Calculations on PdAg5Au2 (Cm) with DFT (r2SCAN) yield a Pd 4d partial density of states at the Fermi level per eV per Pd atom of 0.23, an Ag 4d partial density of states at the Fermi level per eV per Ag atom of 0.040 and an Au 5d partial density of states at the Fermi level per eV per Au atom of 0.059.
Calculations on HfTi3Zn8 (P3m1) with DFT (r2SCAN) yield a Hf 5d partial density of states at the Fermi level per eV per Hf atom of 0.83, a Ti 3d partial density of states at the Fermi level per eV per Ti atom of 1.01 and a Zn 3d partial density of states at the Fermi level per eV per Zn atom of 0.015.
With DFT (r2SCAN), we obtain for orthorhombic Zn14AgZr (Amm2) a Zr 4d partial density of states at the Fermi level per eV per Zr atom of 0.94, an Ag 4d partial density of states at the Fermi level per eV per Ag atom of 0.038 and a Zn 3d partial density of states at the Fermi level per eV per Zn atom of 0.007.
Calculations on monoclinic Sc5PTe5 (C2/m) with r2SCAN+rVV10 yield a Sc 3d partial density of states at the Fermi level per eV per Sc atom of 0.86, a P 3p partial density of states at the Fermi level per eV per P atom of 0.040, a Te 5s partial density of states at the Fermi level per eV per Te atom of 0.002 and a Te 5p partial density of states at the Fermi level per eV per Te atom of 0.068.
With DFT (r2SCAN), we obtain for V3Fe3C (Fd-3m) a V 3d partial density of states at the Fermi level per eV per V atom of 1.05, a Fe 3d partial density of states at the Fermi level per eV per Fe atom of 0.50 and a C 2p partial density of states at the Fermi level per eV per C atom of 0.059.
With r2SCAN+rVV10, we obtain for rhombohedral Zn3SrSb3 (R-3) a Sr 4d partial density of states at the Fermi level per eV per Sr atom of 0.12, a Zn 3d partial density of states at the Fermi level per eV per Zn atom of 0.019, a Sb 5s partial density of states at the Fermi level per eV per Sb atom of 0.009 and a Sb 5p partial density of states at the Fermi level per eV per Sb atom of 0.61.
With DFT (r2SCAN), we obtain for tetragonal GaNi3La2Ge4 (P-4m2) a Ge 4p partial density of states at the Fermi level per eV per Ge atom of 0.26.
With r2SCAN+rVV10, we obtain for orthorhombic Sn3S (Pmm2) a Sn 5s partial density of states at the Fermi level per eV per Sn atom of 0.081, a Sn 5p partial density of states at the Fermi level per eV per Sn atom of 0.31 and a S 3p partial density of states at the Fermi level per eV per S atom of 0.11.
Calculations on tetragonal Ru5Nb2GeB2 (P4/mbm) with DFT (r2SCAN) yield a Nb 4d partial density of states at the Fermi level per eV per Nb atom of 0.59, a Ru 4d partial density of states at the Fermi level per eV per Ru atom of 0.29, a Ge 4s partial density of states at the Fermi level per eV per Ge atom of 0.010, a Ge 4p partial density of states at the Fermi level per eV per Ge atom of 0.055 and a B 2p partial density of states at the Fermi level per eV per B atom of 0.072.
Calculations on monoclinic RhNi2Mg2O6 (C2/m) with r2SCAN+U yield a Ni 3d partial density of states at the Fermi level per eV per Ni atom of 0.14, a Rh 4d partial density of states at the Fermi level per eV per Rh atom of 2.17 and an O 2p partial density of states at the Fermi level per eV per O atom of 0.34.
Calculations on triclinic Cr12Fe3S20 (P-1) with DFT (r2SCAN) yield a Fe 3d partial density of states at the Fermi level per eV per Fe atom of 0.61, a Cr 3d partial density of states at the Fermi level per eV per Cr atom of 0.30 and a S 3p partial density of states at the Fermi level per eV per S atom of 0.069.
Calculations on hexagonal Al3IrZr3Si2 (P-62m) with DFT (r2SCAN) yield a Zr 4d partial density of states at the Fermi level per eV per Zr atom of 1.09, an Ir 5d partial density of states at the Fermi level per eV per Ir atom of 0.40, an Al 3p partial density of states at the Fermi level per eV per Al atom of 0.19 and a Si 3p partial density of states at the Fermi level per eV per Si atom of 0.12.
Calculations on TaFeGa (Imma) with DFT (r2SCAN) yield a Ta 5d partial density of states at the Fermi level per eV per Ta atom of 0.61, a Fe 3d partial density of states at the Fermi level per eV per Fe atom of 0.53, a Ga 4s partial density of states at the Fermi level per eV per Ga atom of 0.012 and a Ga 4p partial density of states at the Fermi level per eV per Ga atom of 0.089.
Calculations on tetragonal Co2SrSb2 (I4/mmm) with DFT (r2SCAN) yield a Sr 4d partial density of states at the Fermi level per eV per Sr atom of 0.25, a Co 3d partial density of states at the Fermi level per eV per Co atom of 0.65, a Sb 5s partial density of states at the Fermi level per eV per Sb atom of 0.029 and a Sb 5p partial density of states at the Fermi level per eV per Sb atom of 0.22.
Calculations on rhombohedral Al3TiY2 (R-3m) with DFT (r2SCAN) yield an Y 4d partial density of states at the Fermi level per eV per Y atom of 0.31, a Ti 3d partial density of states at the Fermi level per eV per Ti atom of 0.72 and an Al 3p partial density of states at the Fermi level per eV per Al atom of 0.10.
Calculations on hexagonal Ni5Hf (P6/mmm) with DFT (r2SCAN) yield a Hf 5d partial density of states at the Fermi level per eV per Hf atom of 0.48 and a Ni 3d partial density of states at the Fermi level per eV per Ni atom of 0.73.
With DFT (r2SCAN), we obtain for tetragonal SnLa5Si2 (I4/mcm) a La 5d partial density of states at the Fermi level per eV per La atom of 0.97, a La 4f partial density of states at the Fermi level per eV per La atom of 0.078, a Sn 5s partial density of states at the Fermi level per eV per Sn atom of 0.023, a Sn 5p partial density of states at the Fermi level per eV per Sn atom of 0.21 and a Si 3p partial density of states at the Fermi level per eV per Si atom of 0.14.
Calculations on Co2FeSi (P4/mmm) with DFT (r2SCAN) yield a Co 3d partial density of states at the Fermi level per eV per Co atom of 0.27, a Fe 3d partial density of states at the Fermi level per eV per Fe atom of 0.62 and a Si 3p partial density of states at the Fermi level per eV per Si atom of 0.15.
Calculations on tetragonal GaRh12Fe3 (P4/mmm) with DFT (r2SCAN) yield a Fe 3d partial density of states at the Fermi level per eV per Fe atom of 0.43, a Rh 4d partial density of states at the Fermi level per eV per Rh atom of 0.85, a Ga 4s partial density of states at the Fermi level per eV per Ga atom of 0.11 and a Ga 4p partial density of states at the Fermi level per eV per Ga atom of 0.14.
With r2SCAN+rVV10, we obtain for CuCd2InSe4 (Cm) a Cu 3d partial density of states at the Fermi level per eV per Cu atom of 0.019, a Cd 4d partial density of states at the Fermi level per eV per Cd atom of 0.00, an In 5s partial density of states at the Fermi level per eV per In atom of 0.00, an In 5p partial density of states at the Fermi level per eV per In atom of 0.00 and a Se 4p partial density of states at the Fermi level per eV per Se atom of 0.005.
Calculations on tetragonal Pd3IrY2Ge4 (P-4m2) with DFT (r2SCAN) yield an Y 4d partial density of states at the Fermi level per eV per Y atom of 0.73, an Ir 5d partial density of states at the Fermi level per eV per Ir atom of 0.73, a Pd 4d partial density of states at the Fermi level per eV per Pd atom of 0.26, a Ge 4s partial density of states at the Fermi level per eV per Ge atom of 0.053 and a Ge 4p partial density of states at the Fermi level per eV per Ge atom of 0.34.
With DFT (r2SCAN), we obtain for tetragonal SnRh5As (P4/mmm) a Rh 4d partial density of states at the Fermi level per eV per Rh atom of 1.05, a Sn 5s partial density of states at the Fermi level per eV per Sn atom of 0.12, a Sn 5p partial density of states at the Fermi level per eV per Sn atom of 0.16, an As 4s partial density of states at the Fermi level per eV per As atom of 0.013 and an As 4p partial density of states at the Fermi level per eV per As atom of 0.33.
Calculations on tetragonal BiZn2Zr5 (I4/mcm) with DFT (r2SCAN) yield a Zr 4d partial density of states at the Fermi level per eV per Zr atom of 0.86, a Zn 3d partial density of states at the Fermi level per eV per Zn atom of 0.017, a Bi 6s partial density of states at the Fermi level per eV per Bi atom of 0.012 and a Bi 6p partial density of states at the Fermi level per eV per Bi atom of 0.070.
Calculations on tetragonal GaRh5Sc2B2 (P4/mbm) with DFT (r2SCAN) yield a Sc 3d partial density of states at the Fermi level per eV per Sc atom of 0.28, a Rh 4d partial density of states at the Fermi level per eV per Rh atom of 0.23, a Ga 4s partial density of states at the Fermi level per eV per Ga atom of 0.009, a Ga 4p partial density of states at the Fermi level per eV per Ga atom of 0.14 and a B 2p partial density of states at the Fermi level per eV per B atom of 0.15.
With DFT (r2SCAN), we obtain for orthorhombic Al5Au2La (Immm) a La 5d partial density of states at the Fermi level per eV per La atom of 0.52, a La 4f partial density of states at the Fermi level per eV per La atom of 0.13, an Au 5d partial density of states at the Fermi level per eV per Au atom of 0.077 and an Al 3p partial density of states at the Fermi level per eV per Al atom of 0.22.
With DFT (r2SCAN), we obtain for orthorhombic AlPt5Cr2 (Pbam) a Cr 3d partial density of states at the Fermi level per eV per Cr atom of 1.10, a Pt 5d partial density of states at the Fermi level per eV per Pt atom of 0.45 and an Al 3p partial density of states at the Fermi level per eV per Al atom of 0.11.
Calculations on tetragonal Mo5Si3 (I4/mcm) with DFT (r2SCAN) yield a Mo 4d partial density of states at the Fermi level per eV per Mo atom of 0.71 and a Si 3p partial density of states at the Fermi level per eV per Si atom of 0.061.
Calculations on tetragonal Cu2CeSi2 (I4/mmm) with DFT (r2SCAN) yield a Ce 5d partial density of states at the Fermi level per eV per Ce atom of 0.32, a Ce 4f partial density of states at the Fermi level per eV per Ce atom of 1.22, a Cu 3d partial density of states at the Fermi level per eV per Cu atom of 0.059 and a Si 3p partial density of states at the Fermi level per eV per Si atom of 0.18.
Calculations on tetragonal SnSc5Ge2 (I4/mcm) with DFT (r2SCAN) yield a Sc 3d partial density of states at the Fermi level per eV per Sc atom of 1.00, a Sn 5s partial density of states at the Fermi level per eV per Sn atom of 0.006, a Sn 5p partial density of states at the Fermi level per eV per Sn atom of 0.068, a Ge 4s partial density of states at the Fermi level per eV per Ge atom of 0.007 and a Ge 4p partial density of states at the Fermi level per eV per Ge atom of 0.15.
Calculations on PdAl2 (I4/mmm) with DFT (r2SCAN) yield a Pd 4d partial density of states at the Fermi level per eV per Pd atom of 0.13 and an Al 3p partial density of states at the Fermi level per eV per Al atom of 0.14.
With DFT (r2SCAN), we obtain for monoclinic Pt3Te2 (C2/c) a Pt 5d partial density of states at the Fermi level per eV per Pt atom of 0.35, a Te 5s partial density of states at the Fermi level per eV per Te atom of 0.044 and a Te 5p partial density of states at the Fermi level per eV per Te atom of 0.33.
Calculations on CaAg3Ge2 (Immm) with DFT (r2SCAN) yield a Ca 3d partial density of states at the Fermi level per eV per Ca atom of 0.35, an Ag 4d partial density of states at the Fermi level per eV per Ag atom of 0.088, a Ge 4s partial density of states at the Fermi level per eV per Ge atom of 0.035 and a Ge 4p partial density of states at the Fermi level per eV per Ge atom of 0.66.